Computed values

GaAlSbAs (R3m), (11-20) surface, 4.2 Å film
functional: r²SCAN
average distance from each atom to its closest neighbor: 2.453 Å
vertical distance between the film's topmost and bottommost nuclei: 2.888 Å
minimum nearest-neighbour distance: 2.392 Å

D03 W3Ta, (110) surface, slab thickness = 4.5 Å
functional: GGA-PBEsol
average distance from each atom to its closest neighbor: 2.608 Å
vertical distance between the film's topmost and bottommost nuclei: 2.358 Å
minimum nearest-neighbour distance: 2.582 Å

cubic silver oxide, (111) surface, slab thickness = 8.1 Å
functional: GGA-PBEsol
average distance from each atom to its closest neighbor: 2.044 Å
vertical distance between the film's topmost and bottommost nuclei: 6.734 Å
minimum nearest-neighbour distance: 2.016 Å

AlIn4P3As2 (R3m, no. 160), (11-20) surface, slab thickness = 6.3 Å
functional: GGA-PBE
average distance from each atom to its closest neighbor: 2.520 Å
vertical distance between the film's topmost and bottommost nuclei: 4.944 Å
minimum nearest-neighbour distance: 2.330 Å

Fe3Ge2 (P-6m2), (11-20) surface, 7.9 Å film
functional: GGA-PBEsol
average distance from each atom to its closest neighbor: 2.352 Å
vertical distance between the film's topmost and bottommost nuclei: 6.362 Å
minimum nearest-neighbour distance: 2.258 Å

RhAl3 (P-6m2), (11-20) surface, 8.7 Å film
functional: GGA-PBEsol
average distance from each atom to its closest neighbor: 2.529 Å
vertical distance between the film's topmost and bottommost nuclei: 7.252 Å
minimum nearest-neighbour distance: 2.416 Å

α-tantalum, (111) surface, slab thickness = 10.4 Å
functional: GGA-PBEsol
average distance from each atom to its closest neighbor: 2.725 Å
vertical distance between the film's topmost and bottommost nuclei: 8.864 Å
minimum nearest-neighbour distance: 2.611 Å

Cd3Br4Cl2 (P-1, no. 2), two-dimensional (2D) nanosheet, 2-layer-thick film
functional: r2SCAN+D3(BJ)
average distance from each atom to its closest neighbor: 2.710 Å
thickness between the outermost atoms: 9.439 Å
mean layer spacing: 6.246 Å

β-silicon nitride, (0001) surface, slab thickness = 7.3 Å
functional: GGA-PBE
average distance from each atom to its closest neighbor: 1.686 Å
vertical distance between the film's topmost and bottommost nuclei: 6.418 Å
minimum nearest-neighbour distance: 1.611 Å

SrCa2F6 (I4/mmm), (100) surface, 3.9 Å film
functional: GGA-PBEsol
average distance from each atom to its closest neighbor: 2.256 Å
vertical distance between the film's topmost and bottommost nuclei: 2.096 Å
minimum nearest-neighbour distance: 2.200 Å

CuAg2Co (C2/m, no. 12), (010) surface, slab thickness = 4.0 Å
functional: GGA-PBEsol
average distance from each atom to its closest neighbor: 2.505 Å
vertical distance between the film's topmost and bottommost nuclei: 2.781 Å
minimum nearest-neighbour distance: 2.076 Å

delafossite CoPtO2, (11-20) surface, slab thickness = 5.6 Å
functional: GGA-PBEsol
average distance from each atom to its closest neighbor: 1.874 Å
vertical distance between the film's topmost and bottommost nuclei: 4.185 Å
minimum nearest-neighbour distance: 1.836 Å

L11 CoPt (R-3m), (11-20) surface, 9.3 Å film
functional: GGA-PBEsol
average distance from each atom to its closest neighbor: 2.516 Å
vertical distance between the film's topmost and bottommost nuclei: 7.892 Å
minimum nearest-neighbour distance: 2.397 Å

ZnMnSe2 (P-3m1, no. 164), (10-10) surface, slab thickness = 13.0 Å
functional: GGA-PBEsol
average distance from each atom to its closest neighbor: 2.609 Å
vertical distance between the film's topmost and bottommost nuclei: 12.02 Å
minimum nearest-neighbour distance: 2.577 Å

NiCoRu (P21/m, no. 11), (001) surface, slab thickness = 12.3 Å
functional: GGA-PBEsol
average distance from each atom to its closest neighbor: 2.472 Å
vertical distance between the film's topmost and bottommost nuclei: 10.19 Å
minimum nearest-neighbour distance: 2.445 Å

In5As3Sb2 (I-4m2, no. 119), (100) surface, slab thickness = 8.9 Å
functional: r²SCAN
average distance from each atom to its closest neighbor: 2.689 Å
vertical distance between the film's topmost and bottommost nuclei: 7.538 Å
minimum nearest-neighbour distance: 2.611 Å